DFT results

A two-dimensional structure of VOCl (+2.4% biaxial strain in its plane) was studied in HSE, where its total magnetic moment per atom equals 0.67 μB per atom.

Within HSEsol, Co2Ag2CuRu (C2/m) is found to have a total magnetic moment per atom of 0.98 μB per atom.

YCr2AlO6 (R3) (R3 order with 12% unlike pairs) was studied in TM (remark: not the ground state), where its total magnetic moment per atom equals 0.60 μB per atom.

Within r²SCAN, Mg2NiGaO6 (R3) is found to have a total magnetic moment per atom of 0.10 μB per atom.

Within r²SCAN, Hf3MnPd12 (P4/mmm) (+1.5% shear strain between [001] and [110]) is found to have a total magnetic moment per atom of 0.28 μB per atom.

Pd3Co (P6_3/mmc) was studied in r²SCAN, where its total magnetic moment per atom equals 0.79 μB per atom. Experiment gives Pd3Co (phase not stated) a saturation moment per atom of 0.85 μB (extrapolated to 0 K and infinite field, magnetic induction).

Within PBEsol+SOC, V5MnFe4 (P4/mmm) is found to have a total magnetic moment per atom of 0.29 μB per atom.

Within LDA, MnCu14Ge (P4/mmm) is found to have a total magnetic moment per atom of 0.25 μB per atom.

CoPt2Ni8 (C2/m) (-1% biaxial strain in the (010) plane) was studied in HISS, where its total magnetic moment per atom equals 0.87 μB per atom.

spinel Ni2GeO4 was studied in PBEsol+SOC, where its total magnetic moment per atom equals 0.57 μB per atom.

L21 Co2FeAl was studied in HSE, where its total magnetic moment per atom equals 1.25 μB per atom. Measurements on it find a saturation moment per atom of 1.24 μB (bulk).

Ni4Si (P4/nmm) was studied in GGA-PBEsol, where its total magnetic moment per atom equals 0.08 μB per atom.

Within SOGGA, RuNiPtTi (F-43m) is found to have a total magnetic moment per atom of 0.19 μB per atom.

Within optB86b-vdW, NpGa3 (P4/mmm) (+0.75% uniaxial strain along [110]) (remark: not the ground state) is found to have a total magnetic moment per atom of 0.00 μB per atom.

Within PBEsol+SOC, Mg2VO3 (Immm) (-2% uniaxial strain along [010]) is found to have a total magnetic moment per atom of 0.00 μB per atom.

Al4Ru2CoCu (Amm2) was studied in r²SCAN, where its total magnetic moment per atom equals 0.04 μB per atom.

Within GGA-PBE, V3Ni2Ge3 (Cmcm) is found to have a total magnetic moment per atom of 0.00 μB per atom.

Within HSE12s, Mn5CoSn6 (Immm) is found to have a total magnetic moment per atom of 1.88 μB per atom.

AmO2 (Fm-3m) was studied in PBEsol+SOC, where its total magnetic moment per atom equals 1.55 μB per atom.

ReFeRhGe (F-43m) was studied in GGA-PBEsol, where its total magnetic moment per atom equals 0.66 μB per atom.

Zn4NiMnGa2 (P4/mmm) was studied in MGGAC (remark: not the ground state), where its total magnetic moment per atom equals 0.53 μB per atom.

Within r²SCAN, CuCo5 (Cmmm) (+0.75% biaxial strain in the (100) plane) is found to have a total magnetic moment per atom of 1.55 μB per atom.

Within GGA-PBEsol, FeMo (P4/nmm) (remark: not the ground state) is found to have a total magnetic moment per atom of 0.97 μB per atom.

Sr2HfRuO6 (C2/m) (at 10 GPa) was studied in r²SCAN, where its total magnetic moment per atom equals 0.20 μB per atom.